{"formula": "Zr28Ti8CoIn8Pb8C20Bi3", "sg": "Cm", "xc": "r2SCAN meta-GGA", "remark": "the magnetic order is undecided", "largest atomic magnetic moment [μ_B]": 1.98, "J_s [T]": 0.01, "abs((N_↑ − N_↓)/(N_↑ + N_↓)) at E_F [%]": 8, "energy gain of the FM state over the most stable alternative spin configuration [meV per magnetic atom]": -4}
{"formula": "Ca4Sc7HfZr4AsS23", "sg": "P1", "xc": "r2SCAN meta-GGA", "electronic dielectric permittivity ε_el (r2SCAN meta-GGA)": 6.58}
{"formula": "GeMoO5 (001)", "sg": "P4/n", "xc": "r2SCAN+rVV10", "semilocal IP [eV]": 9.00, "electron affinity (semilocal DFT) [eV]": 6.19}
{"formula": "Fe8TiO14", "sg": "R3", "xc": "r2SCAN+U", "energy relative to the most stable decomposition products [meV/atom]": 26}
{"formula": "Sc3Zr6Ga2Ge6Te", "sg": "P-4m2", "xc": "r2SCAN+rVV10", "compression modulus [GPa]": 98}
{"formula": "CsZr3CoP2S2", "sg": "R-3m", "xc": "r2SCAN meta-GGA", "compression modulus [GPa]": 96}
{"formula": "KCu3Ni3Sc(P2O7)4", "sg": "P1", "xc": "r2SCAN+U", "cell volume per atom [A^3/atom]": 11}
{"formula": "RbHfAsS", "sg": "P2_1/m", "xc": "r2SCAN meta-GGA", "shear modulus of elasticity [GPa]": 33, "Young modulus [GPa]": 81}
{"formula": "V2W2O11", "sg": "Pnma", "xc": "r2SCAN meta-GGA", "shear modulus of elasticity [GPa]": 26, "Young modulus [GPa]": 58}
{"formula": "RbLuZr2O6", "sg": "R-3", "xc": "r2SCAN meta-GGA", "net magnetic moment μ [μB/atom]": 0.0}
{"formula": "arsenopyrite-type rhodium diantimonide (11-1)", "xc": "r2SCAN+rVV10", "vacuum work function [eV]": 4.6}
{"formula": "HfTi3C3N (101)", "sg": "Pm", "xc": "r2SCAN meta-GGA", "adsorption energy of the undissociated NH3 molecule with the r²SCAN meta-GGA [eV]": -0.93}
{"formula": "Mo2Re3O2N8H5", "sg": "P3m1", "xc": "r2SCAN+rVV10", "cell volume per atom [A^3/atom]": 9}
{"formula": "CdGa2SiP4", "sg": "I-42m", "case": "(001) surface", "xc": "r2SCAN meta-GGA", "surface energy γ [J m⁻²]": 1.1}
{"formula": "ordered ZrFeGe0.5Si0.5", "sg": "Pmc2_1", "xc": "r2SCAN meta-GGA", "largest atomic magnetic moment [μ_B]": 2.46, "J_s [T]": 0.51, "abs((N_↑ − N_↓)/(N_↑ + N_↓)) at E_F [%]": 15, "energy gain of the FM state over the most stable alternative spin configuration [meV per magnetic atom]": 24}
{"formula": "LiBa3BiTe2", "sg": "Cmce", "case": "interstitial H", "xc": "the study of a defect (r2SCAN+rVV10, against HSE06's band edges)", "ΔH_f of the defect at E_F = E_VBM + E_g/2 in its most favorable growth limit [eV]": 0.84}
{"formula": "CsMo20Sb8P16", "sg": "P-6m2", "xc": "DFT (PBEsol)", "calculated density [g/cm³]": 6.92, "energy relative to the most stable decomposition products [meV/atom]": 26, "density of states at the Fermi level [per eV per atom]": 0.53}
{"formula": "HgBe2Se3", "sg": "C222_1", "xc": "DD-r2SCANH with spin-orbit coupling", "difference between the lowest direct and fundamental band gaps (E_dir − E_g) in DD-r2SCANH [eV]": 0.00}
{"formula": "Mg2ZnCrN4", "sg": "I-42m", "xc": "r2SCAN+rVV10", "net magnetic moment μ [μB/atom]": 0.0}
{"formula": "Sb2SeS2", "sg": "C2/m", "xc": "r2SCAN+rVV10", "compression modulus [GPa]": 24}
{"formula": "Ag2CdO(CO3)", "sg": "Pmma", "case": "(110) surface", "xc": "r2SCAN+rVV10", "remark": "perhaps lowered by a distortion", "surface energy γ [J m⁻²]": 0.7}
{"formula": "Nb2N3", "sg": "Pnma", "xc": "r2SCAN meta-GGA", "formation energy [eV atom⁻¹]": -1.1}
{"formula": "RhAsSe", "sg": "Pca21", "xc": "r2SCAN+rVV10", "formation energy [eV atom⁻¹]": -0.7}
{"formula": "BaIr2Ge2", "sg": "I4/mmm", "xc": "r2SCAN+rVV10", "calculated density [g/cm³]": 10.60, "energy relative to the most stable decomposition products [meV/atom]": -88, "cohesive energy E_c [eV atom⁻¹]": 5.80, "density of states at the Fermi level [per eV per atom]": 0.20}
{"formula": "BaSnAs2", "sg": "I4/mcm", "case": "(211) surface", "xc": "r2SCAN+rVV10", "surface energy γ [J m⁻²]": 0.6}
{"formula": "ordered Mg0.2Cd0.8O (201)", "sg": "C2/m", "xc": "r2SCAN meta-GGA", "surface energy γ [J m⁻²]": 1.0}
{"formula": "Al4CO4", "sg": "I-4", "xc": "r2SCAN meta-GGA", "net magnetic moment μ [μB/atom]": 0.0}
{"formula": "Ba2LuAgO3Te", "sg": "P4/nmm", "xc": "SCAN", "calculated minimum direct energy gap [eV]": 2.02}
{"formula": "Na2Ca6Mn8Si15H3O42(BO3)", "sg": "P1", "case": "(1-10) surface", "xc": "r2SCAN+U", "surface energy γ [J m⁻²]": 0.8}
{"formula": "ordered CuGa0.5Al0.5SeS", "sg": "C2", "xc": "DD-r2SCANH with spin-orbit coupling", "difference between the lowest direct and fundamental band gaps (E_dir − E_g) in DD-r2SCANH [eV]": 0.00}
{"formula": "CoNiBeGe", "sg": "F-43m", "xc": "r2SCAN meta-GGA", "compression modulus [GPa]": 193}
{"formula": "CdInAsTe", "sg": "Pmn21", "xc": "r2SCAN meta-GGA", "calculated band-gap energy [eV]": 0.5}